formula, case, theory, remark, E − E_wz [meV per formula unit]
planar-constrained hexagonal h-AlN with 16.7% of the cations replaced by Li and 16.7% by P, "relaxed lattice parameters and positions (zero stress), one Al32Li8P8N48 SQS, no configurational averaging", r2SCAN+rVV10, not checked against measurements, 211.0
rock-salt GaN co-doped with 16.7 at.% Be and 16.7 at.% Ge (cation basis), "relaxed lattice parameters and positions (zero stress), one Ga32Be8Ge8N48 SQS, no configurational averaging", PBEsol, the same calculation in r2SCAN+rVV10 missed its lab check, 820.2
zinc blende AlN with Fe on 4.17% of the cation sites, "stress-free, one quasi-random Al46Fe2N48 cell", LDA, not checked against measurements, 39.6
rock salt Al0.75Sc0.25N with C on 4.17% of the anion sites and O on 4.17% of the anion sites, "relaxed lattice parameters and positions (zero stress), one Al36Sc12C2N44O2 SQS, no configurational averaging", r2SCAN, the same calculation in r2SCAN+rVV10 missed its lab check, 218.3
rock-salt GaN co-doped with 16.7 at.% Li and 16.7 at.% Ta (cation basis), "relaxed lattice parameters and positions (zero stress), one Ga32Li8Ta8N48 SQS, no configurational averaging", HSE06 on r2SCAN+rVV10 geometries, the same calculation in r2SCAN+rVV10 missed its lab check, 307.3
zincblende Al0.75Sc0.25N with 8.33% of the cations replaced by Si and 8.33% of the anions by C, "relaxed lattice parameters and positions (zero stress), one Al32Sc12Si4C4N44 SQS, no configurational averaging", LDA, not checked against measurements, 100.0
layered hexagonal (held flat) AlN with Mg on 12.5% of the cation sites and compensating vacancies on 4.17% of the N sites, "stress-free, one quasi-random Al42Mg6N46 cell", HSE06 on r2SCAN+rVV10 geometries, not checked against measurements, 133.5
"BeO in the flat-layer P6_3/mmc-type hexagonal structure (planarity imposed), 8.33% of cation sites occupied by Zn", "relaxed lattice parameters and positions (zero stress), one Be44Zn4O48 SQS, no configurational averaging", LDA, not checked against measurements, 311.7
"BeO in the flat-layer P6_3/mmc-type hexagonal structure (planarity imposed), 4.17% of cation sites occupied by Mg", "relaxed lattice parameters and positions (zero stress), one Be46Mg2O48 SQS, no configurational averaging", r2SCAN, not checked against measurements, 263.7
planar-constrained hexagonal h-AlN with 12.5% of the cations replaced by Sr and 12.5% by Ge, "relaxed lattice parameters and positions (zero stress), one Al36Sr6Ge6N48 SQS, no configurational averaging", HSE06 on r2SCAN+rVV10 geometries, not checked against measurements, 339.8
layered hexagonal (held flat) GaN with Be on 4.17% of the cation sites and Si on 4.17% of the cation sites, "stress-free, one quasi-random Ga44Be2Si2N48 cell", HSE06 on r2SCAN+rVV10 geometries, not checked against measurements, 483.2
zinc blende Al0.75Sc0.25N with C on 2.08% of the anion sites and O on 2.08% of the anion sites, "relaxed lattice parameters and positions (zero stress), one Al36Sc12CN46O SQS, no configurational averaging", PBEsol, not checked against measurements, 100.2
"gallium and gadolinium co-doped zinc blende AlN, 8.33 at.% Ga and 8.33 at.% Gd on the cation sublattice", "relaxed lattice parameters and positions (zero stress), one Al40Ga4Gd4N48 SQS, no configurational averaging", LDA, not checked against measurements, 46.5
rock salt GaN with Mg on 25% of the cation sites and W on 8.33% of the cation sites, "stress-free, one quasi-random Ga32Mg12W4N48 cell", HSE06 on r2SCAN+rVV10 geometries, the same calculation in r2SCAN+rVV10 missed its lab check, 448.8
zinc blende Al0.75Sc0.25N with Ca on 2.08% of the cation sites and Si on 2.08% of the cation sites, "stress-free, one quasi-random Al34Sc12SiCaN48 cell", LDA, not checked against measurements, 104.9
zinc blende AlN with Mg on 4.17% of the cation sites and Ge on 4.17% of the cation sites, "stress-free, one quasi-random Al44Mg2Ge2N48 cell", HSE06 on r2SCAN+rVV10 geometries, not checked against measurements, 60.3
planar-constrained hexagonal h-AlN with 16.7% of the cations replaced by Li and 16.7% by Ta, "relaxed lattice parameters and positions (zero stress), one Al32Li8Ta8N48 SQS, no configurational averaging", PBEsol, not checked against measurements, 13.5
zincblende AlN with 8.33% of the anion sites occupied by P, "relaxed lattice, Al48P4N44 simulation cell", HSE06 on r2SCAN+rVV10 geometries, not checked against measurements, 47.8
rock-salt GaN co-doped with 16.7 at.% Mg and 16.7 at.% Ge (cation basis), "relaxed lattice parameters and positions (zero stress), one Ga32Mg8Ge8N48 SQS, no configurational averaging", HSE06 on r2SCAN+rVV10 geometries, the same calculation in r2SCAN+rVV10 missed its lab check, 719.6
rock-salt GaN co-doped with 12.5 at.% Mg and 12.5 at.% Sn (cation basis), "relaxed lattice parameters and positions (zero stress), one Ga36Mg6Sn6N48 SQS, no configurational averaging", PBEsol, the same calculation in r2SCAN+rVV10 missed its lab check, 600.9
planar-constrained hexagonal h-GaN with 2.08% of the cations replaced by Li and 4.17% by Ti, "relaxed lattice parameters and positions (zero stress), one Ga45Ti2LiN48 SQS, no configurational averaging", PBEsol, not checked against measurements, 397.4
"h-BN-like Zn0.67Mg0.33O with 4.17% Ge and 4.17% compensating vacancies on the cation sublattice, constrained to be planar", "relaxed lattice parameters and positions (zero stress), one Zn28Mg16Ge2O48 SQS, no configurational averaging", r2SCAN+rVV10, not checked against measurements, 10.0
cubic (B1) Al0.75Sc0.25N with 4.17% cation-site Si and 4.17% anion-site C substitution, "relaxed lattice parameters and positions (zero stress), one Al34Sc12Si2C2N46 SQS, no configurational averaging", r2SCAN+rVV10, this method missed its lab check, 208.2
rock-salt AlN co-doped with 8.33 at.% B and 8.33 at.% La (cation basis), "relaxed lattice parameters and positions (zero stress), one Al40B4La4N48 SQS, no configurational averaging", LDA, the same calculation in r2SCAN+rVV10 missed its lab check, 333.0
"lithium and scandium co-doped zinc blende ZnO, 8.33 at.% Li and 8.33 at.% Sc on the cation sublattice", "relaxed lattice parameters and positions (zero stress), one Zn40Li4Sc4O48 SQS, no configurational averaging", HSE06 on r2SCAN+rVV10 geometries, not checked against measurements, 17.7
"gallium-doped rocksalt Zn0.67Mg0.33O, dopant site fraction 4.17%, compensating cation-vacancy site fraction 2.08%", "relaxed lattice parameters and positions (zero stress), one Zn29Mg16Ga2O48 SQS, no configurational averaging", r2SCAN, the same calculation in r2SCAN+rVV10 missed its lab check, 38.1
zinc blende GaN with Zn on 6.25% of the cation sites and W on 2.08% of the cation sites, "stress-free, one quasi-random Ga44Zn3WN48 cell", r2SCAN, not checked against measurements, 3.2
"lithium and boron co-doped zinc blende ZnO, 25 at.% Li and 25 at.% B on the cation sublattice", "relaxed lattice parameters and positions (zero stress), one Zn24Li12B12O48 SQS, no configurational averaging", HSE06 on r2SCAN+rVV10 geometries, not checked against measurements, 13.6
"calcium and niobium co-doped zinc blende GaN, 16.7 at.% Ca and 8.33 at.% Nb on the cation sublattice", "relaxed lattice parameters and positions (zero stress), one Ga36Ca8Nb4N48 SQS, no configurational averaging", PBEsol, not checked against measurements, 82.8
layered hexagonal (held flat) Zn0.67Mg0.33O with S on 4.17% of the anion sites, "stress-free, one quasi-random Zn32Mg16O46S2 cell", PBEsol, not checked against measurements, 77.6
zb-Zn0.67Mg0.33O:Ce with Ce on 4.17% of cation sites and compensating cation vacancies on 4.17%, "relaxed lattice parameters and positions (zero stress), one Zn28Mg16Ce2O48 SQS, no configurational averaging", PBEsol, not checked against measurements, 24.5
nonpolar layered hexagonal AlN with its layers held flat and hafnium substituting for 2.08% of the cations and carbon for 2.08% of the anions, "relaxed lattice parameters and positions (zero stress), one Al47HfCN47 SQS, no configurational averaging", PBEsol, not checked against measurements, 175.1